Calculations on CuGaS₂ (R3̄m, no. 166) with TASK yield an average electron effective mass of 0.32 m_0. In the lab, CuGaS2 (I-42d) shows an electron mass of 0.13 m_e (phase-shift-difference).

Calculations on ordered Hg₀.₂₅Zn₀.₇₅O (P4̄m2, no. 115) with HSE06 yield an average electron effective mass of 0.18 m_0.

Calculations on ScAlTa₂O₈ (Cmmm, no. 65) with PBEsol (remark: doubtful) yield an average electron effective mass of 1.00 m_0.

Calculations on LaSb2O4I (P4/mmm) with PBEsol yield an average electron effective mass of 0.19 m_0.

Calculations on KSr2InBr6 (R3) with PBEsol yield an average electron effective mass of 0.91 m_0.

With HSE06, we obtain for KMgAuSe₂ (P2/c, no. 13) an average electron effective mass of 0.34 m_0.

With r²SCAN, we obtain for NaLi3Se2 (P-4m2) (remark: doubtful) an average electron effective mass of 0.42 m_0.

With r²SCAN, we obtain for Zr2SSe3 (P-1) (remark: doubtful) an average electron effective mass of 0.47 m_0.

Calculations on K2ScO6Cl (Fm-3m) with SCAN+rVV10 yield an average electron effective mass of 0.68 m_0.

With r²SCAN, we obtain for Au2ZrCl6 (P-3m1) (remark: doubtful) an average electron effective mass of 0.43 m_0.

Calculations on SrGeSb₂O₈ (C2/m, no. 12) with HSE06 yield an average electron effective mass of 0.40 m_0.

With mTASK, we obtain for RbLiSnCl₆ (P312, no. 149) an average electron effective mass of 2.96 m_0.

Calculations on ordered Mo₀.₇₅W₀.₂₅O₃ (Pm, no. 6) with r²SCAN yield an average electron effective mass of 0.44 m_0.

Calculations on Mg2SiSeS3 (P1) with HSE06 yield an average electron effective mass of 0.41 m_0.

With LDA, we obtain for Ba₃Zn₃AsP₂H₃ (R3, no. 146) an average electron effective mass of 0.20 m_0.

With r²SCAN, we obtain for Rb₂ThBr₂I₄ (C2/m, no. 12) (remark: doubtful) an average electron effective mass of 5.36 m_0.

Calculations on CdPb₂S₃ (Immm, no. 71) with AM05 (remark: doubtful) yield an average electron effective mass of 0.19 m_0.

Calculations on LiCdCl₃ (Pm3̄m, no. 221) with r²SCAN yield an average electron effective mass of 0.28 m_0.

Calculations on RbHgBiF₆ (P312, no. 149) with r²SCAN (remark: doubtful) yield an average electron effective mass of 5.77 m_0.

Calculations on Cu₂ZnI₄ (P4̄2m, no. 111) with r²SCAN (remark: doubtful) yield an average electron effective mass of 0.26 m_0.

Calculations on AgH2N (P-421m) with r²SCAN+D3(BJ) yield an average electron effective mass of 0.17 m_0.

Calculations on PbFCl-type LaSeF (P4/nmm, no. 129) with r²SCAN+D3(BJ) yield an average electron effective mass of 0.46 m_0.

Calculations on Sn2Cd2ZnTe5 (R3m) with r²SCAN+D3(BJ)-ATM yield an average electron effective mass of 0.65 m_0.

Calculations on Ge₂As₂O (Cmc2₁, no. 36) with LDA yield an average electron effective mass of 0.26 m_0.